r2SCAN meta-GGA predicts that BiAgCaTe3 (P3m1, No. 156) has a density of 6.51 g/cm³, an energy above competing phases of 62 meV/atom and a cohesive energy of 3.06 eV/atom.
r2SCAN meta-GGA predicts that Y3O4I (P4/mmm, No. 123) has a density of 5.27 g/cm³, an energy above competing phases of 123 meV/atom and a cohesive energy of 6.55 eV/atom.
r²SCAN+rVV10 gives titanium dioxide (Pn-3m, No. 224) a density of 3.57 g/cm³, an energy above competing phases of 239 meV/atom and a cohesive energy of 6.68 eV/atom. Experiment gives TiO2 (phase not stated) a density of 4170 kg/m³, or 4.17 g/cm³ (rhombic form). Experiment gives TiO2 (rutile, P42/mnm) a cohesive energy of 458 kcal/mol.
r2SCAN meta-GGA gives Mo3Zr2Ge4 (P21/c, No. 14) a density of 8.45 g/cm³, an energy above competing phases of 0 meV/atom, a cohesive energy of 5.35 eV/atom and a states at Fermi level of 0.63 per eV per atom.
r2SCAN meta-GGA gives CdNbZr2B4 (P-6m2, No. 187) a density of 6.94 g/cm³, an energy above competing phases of 111 meV/atom, a cohesive energy of 6.17 eV/atom and a states at Fermi level of 0.34 per eV per atom.
r2SCAN meta-GGA gives GeTaS3 (Pnma) a density of 5.27 g/cm³, an energy above competing phases of 53 meV/atom, a cohesive energy of 4.93 eV/atom and a states at Fermi level of 0.33 per eV per atom.
r2SCAN meta-GGA gives WRbN2 (Fd-3m, No. 227) a density of 6.03 g/cm³, an energy above competing phases of 68 meV/atom, a cohesive energy of 5.12 eV/atom and a states at Fermi level of 0.39 per eV per atom.
r2SCAN meta-GGA predicts that LaSi3O2 (P-3m1, No. 164) has a density of 3.95 g/cm³, an energy above competing phases of 67 meV/atom and a cohesive energy of 5.86 eV/atom.
r²SCAN+D4 predicts that IBr (Pnma) has a density of 4.72 g/cm³ and an energy above competing phases of 19 meV/atom. In experiments on IBr (Cmc21), the density is 4.42 g/cm³ (298 K).
r2SCAN meta-GGA gives Ba7Bi8O24 (I-4) a density of 7.77 g/cm³, an energy above competing phases of 7 meV/atom, a cohesive energy of 4.46 eV/atom and a states at Fermi level of 0.12 per eV per atom.
r2SCAN meta-GGA predicts that AlAcO3 (Pm-3m, No. 221) has a density of 8.70 g/cm³, an energy above competing phases of -112 meV/atom and a cohesive energy of 6.72 eV/atom.
r2SCAN meta-GGA gives Mn2B2H (I41/amd, No. 141) a density of 6.11 g/cm³, an energy above competing phases of 225 meV/atom, a cohesive energy of 4.38 eV/atom and a states at Fermi level of 0.29 per eV per atom.
r2SCAN meta-GGA predicts that ordered Cs0.5Rb0.5IrTaO6 (Imm2, No. 44) has a density of 6.98 g/cm³, an energy above competing phases of 16 meV/atom and a cohesive energy of 5.56 eV/atom.
r2SCAN meta-GGA gives NiPd3O8 (C2/m) a density of 7.02 g/cm³, an energy above competing phases of 42 meV/atom and a cohesive energy of 3.83 eV/atom.
r²SCAN+D4 predicts that Hf2CI2 (P-3m1, No. 164) has a density of 9.16 g/cm³, an energy above competing phases of 71 meV/atom and a states at Fermi level of 0.13 per eV per atom.
r2SCAN meta-GGA predicts that ScAsS (P3m1, No. 156) has a density of 4.00 g/cm³, an energy above competing phases of 94 meV/atom, a cohesive energy of 4.76 eV/atom and a states at Fermi level of 0.27 per eV per atom.